At the r²SCAN level, As2K4Zn (C222_1) shows a theoretical density of 2.635 g/cm^3, an average nearest-neighbor distance of 2.924 angstrom, a unit cell dimension a of 5.835 angstrom, a lattice parameter b of 9.940 angstrom, a lattice parameter c of 16.15 angstrom and a mean first-shell distance ⟨R⟩ for the As site of 2.283 angstrom.

According to GGA-PBEsol, GaSb2Sc (C222_1) has a theoretical density of 6.528 g/cm^3, an average nearest-neighbor distance of 2.814 angstrom, a unit cell dimension a of 4.161 angstrom, a lattice parameter b of 20.73 angstrom, a lattice parameter c of 4.226 angstrom and an average nearest-neighbor distance at the 10-coordinate Sc site of 3.104 angstrom.

At the GGA-PBEsol level, HfNbNi2 (P4/mmm) shows a theoretical density of 10.92 g/cm^3 and a unit cell dimension a of 3.078 angstrom.

According to GGA-PBEsol, Mg2AsI (P3m1) has a theoretical density of 3.943 g/cm^3, an average nearest-neighbor distance of 2.694 angstrom, a unit cell dimension a of 4.117 angstrom, a lattice parameter c of 7.183 angstrom and a mean first-shell distance ⟨R⟩ for the Mg site of 2.805 angstrom.

At the GGA-PBEsol level, Ag4Ru (P-1) (remark: not the ground state) shows a theoretical density of 11.03 g/cm^3, an average nearest-neighbor distance of 2.806 angstrom, a unit cell dimension a of 4.036 angstrom, a lattice parameter b of 4.890 angstrom, a lattice parameter c of 4.891 angstrom and an average nearest-neighbor distance at the 12-coordinate Ru site of 2.824 angstrom.

At the DFT-LDA level, BaGd (Pm-3m) ((001)-plane biaxial strain: +2%) shows a theoretical density of 6.335 g/cm^3, an average nearest-neighbor distance of 3.691 angstrom, a minimum first-shell distance around Gd of 3.691 angstrom, a maximum first-shell bond length around gadolinium of 3.691 angstrom and an out-of-plane strain ε_⊥ for the (001) orientation of -3.921 %.

At the GGA-PBE level, F4MgMn (P4/mmm) shows a theoretical density of 3.835 g/cm^3, an average nearest-neighbor distance of 2.201 angstrom, a unit cell dimension a of 3.616 angstrom, a lattice parameter c of 5.142 angstrom and an average nearest-neighbor distance at the 8-coordinate Mg site of 2.192 angstrom.

At the DFT-LDA level, Pb2SSe (P4/mmm) shows a theoretical density of 8.259 g/cm^3, an average nearest-neighbor distance of 2.978 angstrom, a unit cell dimension a of 4.211 angstrom, a lattice parameter c of 5.957 angstrom and an average nearest-neighbor distance at the 6-coordinate Pb site of 2.978 angstrom.

According to GGA-PBE, Cl3Fe2N3Sc2 (P-6m2) (remark: not the ground state) has a theoretical density of 3.645 g/cm^3, an average nearest-neighbor distance of 2.179 angstrom, a unit cell dimension a of 3.563 angstrom, a lattice parameter c of 14.50 angstrom and a mean first-shell distance ⟨R⟩ for the Fe site of 2.031 angstrom.

According to GGA-PBEsol, Ge6Si5Ta (Pmm2) has a theoretical density of 4.781 g/cm^3, an average nearest-neighbor distance of 2.410 angstrom, a unit cell dimension a of 3.889 angstrom, a lattice parameter b of 11.97 angstrom, a lattice parameter c of 5.651 angstrom and an average nearest-neighbor distance at the 4-coordinate Ta site of 2.531 angstrom.

At the DFT-LDA level, AlAs (Pa-3) shows a theoretical density of 4.131 g/cm^3, an average nearest-neighbor distance of 2.409 angstrom, a unit cell dimension a of 6.894 angstrom and an average nearest-neighbor distance at the 4-coordinate Al site of 2.466 angstrom. Experiment gives AlAs (zincblende, F-43m) a density of 3.76 g/cm³.

According to rev-vdW-DF2, Se7TeTi2W2 (P3m1) has a theoretical density of 7.269 g/cm^3, an average nearest-neighbor distance of 2.574 angstrom, a unit cell dimension a of 3.412 angstrom, a lattice parameter c of 25.92 angstrom and an average nearest-neighbor distance at the 6-coordinate Ti site of 2.559 angstrom.